Calculated properties

r²SCAN run on Ag5Se2S (Imm2) (remark: doubtful: it includes the strain energy of another functional's geometry) finished: E_form = -0.06 eV/atom
r²SCAN run on Ga3Al2As3Sb2 (Cm) finished: calculated largest E_g near the Fermi energy = 1.094 eV, calculated E_gap (HOMO-LUMO) = 1.094 eV
SCAN run on Ca3AuSn3Ge2 (P31m), Sc_{Ca}, 1 out of 9 (remark: doubtful: it includes the strain energy of another functional's geometry) finished: substitutional energy = 0.43 eV
HSE06 run on LiNbO3-type MgTiO3 (R3c), (11-20) surface, 10.1 Å film finished: calculated minimum direct energy gap = 4.573 eV [expt.: bulk MgTiO3 (geikielite, R-3): band gap = 3.7 eV]
DD-PBE0 run on ScAgP2O7 (C2), Si_{P}, 1 out of 6 finished: calculated largest E_g near the Fermi energy = 4.719 eV, total spin moment per cell = 1 μ_B, largest local magnetic moment (spin contribution) = 0.410 μ_B
HSE06 run on MgY4In3(100) surface (I4/mmm), d_slab = 10.5 Å finished: calculated band gap E_g = 0.00 eV
r²SCAN run on MnNi5 (Cmmm), (100) surface, 3.5 Å film finished: density of states within about 0.2 eV of the Fermi energy = 1.262 states/eV per atom, spin polarisation in the vicinity of the Fermi level = -71.52 %, largest local magnetic moment (spin contribution) = 4.163 μ_B
BEEF-vdW run on Fe5AlSi4(110) surface (P4/mmm), d_slab = 7.8 Å finished: work function φ = 5.11 eV